- C$_{8}$H$_{10}$Cl$_{2}$O$_{2}$Ru in P$\bar{1}$, triclinic: r²SCAN+rVV10 44 component of the elastic stiffness tensor in Voigt notation 15.8 GPa, 55 component of the elastic stiffness tensor in Voigt notation 10.3 GPa, 66 component of the elastic stiffness tensor in Voigt notation 9.2 GPa, 14 component of the elastic stiffness tensor in Voigt notation -2.7 GPa, 15 component of the elastic stiffness tensor in Voigt notation -3.8 GPa, 16 component of the elastic stiffness tensor in Voigt notation -3.7 GPa
- Nb$_{3}$SiC in Cmcm, orthorhombic: DFT-r2SCAN 11 component of the elastic stiffness tensor in Voigt notation 365 GPa, 12 component of the elastic stiffness tensor in Voigt notation 176 GPa, 13 component of the elastic stiffness tensor in Voigt notation 152 GPa, 22 component of the elastic stiffness tensor in Voigt notation 311 GPa, 23 component of the elastic stiffness tensor in Voigt notation 157 GPa, 33 component of the elastic stiffness tensor in Voigt notation 442 GPa
- TiVP$_{2}$ in P$\bar{3}$m1, trigonal: DFT-r2SCAN 11 component of the elastic stiffness tensor in Voigt notation 198 GPa, 12 component of the elastic stiffness tensor in Voigt notation 45.8 GPa, 13 component of the elastic stiffness tensor in Voigt notation 111 GPa, 33 component of the elastic stiffness tensor in Voigt notation 245 GPa, 44 component of the elastic stiffness tensor in Voigt notation 148 GPa, 14 component of the elastic stiffness tensor in Voigt notation -1.3 GPa
- CaYIn$_{4}$O$_{8}$ in R3m, rhombohedral: DFT-r2SCAN 11 component of the elastic stiffness tensor in Voigt notation 192 GPa, 12 component of the elastic stiffness tensor in Voigt notation 106 GPa, 13 component of the elastic stiffness tensor in Voigt notation 97.7 GPa, 33 component of the elastic stiffness tensor in Voigt notation 203 GPa, 44 component of the elastic stiffness tensor in Voigt notation 35.5 GPa, 14 component of the elastic stiffness tensor in Voigt notation 7.9 GPa